FeKS3 [#166]
functional: r2SCAN-L
formation enthalpy: -0.60 eV atom⁻¹

Al2GaAs2Sb [#1], Cd_Ga (next to 3 As and 1 Sb), 1 in 4
functional: HSE06
calculated widest band gap in the vicinity of the Fermi level: 1.018 eV
calculated E_LUMO − E_HOMO: 0.000 eV

HgCu2GeS2Te2 [#42]
functional: PBEsol
lowest optical-branch frequency at the BZ center (negative for an imaginary mode): 26.30 1/cm

AlIn2Sc3 [#123], neutral v_Sc (next to 8 In and 4 Sc), 24-atom cell
functional: HSE12
DOS near E_F (about ±0.4 eV): 0.399 states/eV per atom

SnTiZr(10-10) surface [#189], 19.3 Å film
functional: HSE06
remark: doubtful: it includes the strain energy of another functional's geometry
surface energy per unit area: 2.07 J m⁻²

Mo3WSe5Te3 [#6], neutral v_Se (site 3 of 5), 24-atom cell, from the pure elements
functional: r2SCAN+rVV10
formation energy E_f: 3.44 eV

SnPt4S7Se3 [P3m1], Al substituting for Pt (site 3 of 4), 1 in 12
functional: HSE06+D3(BJ)
remark: doubtful: it includes the strain energy of another functional's geometry
energy of substitution: -1.29 eV

ZrMnRh2 [P4/mmm], neutral B interstitial, 32-atom cell, from the pure elements
functional: r2SCAN+rVV10
remark: not the ground state; doubtful: it includes the strain energy of another functional's geometry
formation energy E_f: 0.35 eV

Sn2ZnLu [#129]
functional: SevenNet-0 (machine-learned potential)
V/N: 23.0 Å³ per atom

Pt3NiAl5 [P3m1], Ga substituting for Al (site 4 of 5), 1 in 20
functional: MS-PBEl
DOS near E_F (about ±0.4 eV): 0.522 states/eV per atom

yttrium bromide [#148]
functional: r2SCAN+D3(BJ)
lattice parameter a: 7.087 Å
lattice parameter c: 19.13 Å
mass per unit volume: 3.934 g/cm³
mean nearest-neighbor separation: 2.796 Å
average interlayer spacing: 6.378 Å
experimental value: a = 7.072, c = 19.15 Å (BiI3 type), density = 3.95 g/cm³ (FeCl3 type)

GaZnSc2 [#123], Si_Ga, 1 in 8
functional: PET-OMat-S (machine-learned potential)
energy of substitution: -0.06 eV

La2RhSe [R-3m], (11-20) surface, 6.2 Å film
functional: r2SCAN
surface energy per unit area: 1.06 J m⁻²

PbS2, (010) film, about 10 Å thick, with Sn for the outermost Pb
functional: r2SCAN
calculated energy gap: 0.71 eV

Y5Cd [P4/mmm]
functional: PET-MAD-S 1.6 (machine-learned potential)
C44: 31.00 GPa
VRH Poisson's ratio: 0.288
longitudinal sound velocity v_l (polycrystalline): 3.692 km/s
transverse wave speed c_T in a polycrystalline solid: 2.015 km/s
Debye temperature from elastic constants: 212.9 K

NiZr2Si2(0 1 0) surface [#12], 5.8 Å film
functional: PBEsol
WF: 4.12 eV